First-principles data

Within PET-OMat-S (machine-learned potential), selenium-site arsenic (As_{Se}) in orthorhombic SbSeI [Pnma] (1 in 8) (remark: doubtful: it includes the strain energy of another functional's geometry) is found to have a substitution energy of 1.1 eV.

Yttrium-site strontium (Sr_{Y}) in monoclinic YNbO4 [P21] (1 in 4) was studied in PBEsol, where its substitution energy equals 4.4 eV.

Oxygen-site chlorine (Cl_{O}) in montroydite (HgO) [Pnma] (1 in 16) was studied in SevenNet-0+D3(BJ) (machine-learned potential), where its substitution energy equals 0.4 eV.

Within PBE, Ti substituting for Hf in MoSi2-type Hf2Cu [I4/mmm] (1 in 18) is found to have a substitution energy of 0.2 eV.

Boron-site carbon (C_{B}) (site 2 of 3) in hP12-WB2 (1 in 32) was studied in PBE, where its substitution energy equals 2.9 eV.

Antimony-site germanium (Ge_{Sb}) (next to 3 Al and 1 In) in rhombohedral InAlSb2 [R3m] (1 in 14) was studied in PET-MAD-S 1.6 (machine-learned potential), where its substitution energy equals 0.8 eV.

Within r2SCAN, cesium-site potassium (K_{Cs}) in tetragonal CsAgF3 [I4/mcm] (1 in 6) is found to have a substitution energy of 0.2 eV.

Within PET-MAD-S 1.6 (machine-learned potential), Si substituting for Al in Heusler TiRu2Al [Fm-3m] (1 in 8) is found to have a substitution energy of -0.7 eV.

I substituting for Se in a sheet of GePtS2Se2 (1 in 12) was studied in PBEsol, where its substitution energy equals 0.6 eV.

Phosphorus-site silicon (Si_{P}) (site 5 of 5) in orthorhombic LiP5 [Pna21] (1 in 20) was studied in PBE, where its substitution energy equals 1.3 eV.

Within PET-OMAD-S (machine-learned potential), tantalum-site molybdenum (Mo_{Ta}) in cubic HfTaV4 [F-43m] (1 in 4) is found to have a substitution energy of 0.1 eV.

Within PBE, bromine-site sulfur (S_{Br}) in tetragonal SrHBr [P4/nmm] (1 in 16) is found to have a substitution energy of 2.3 eV.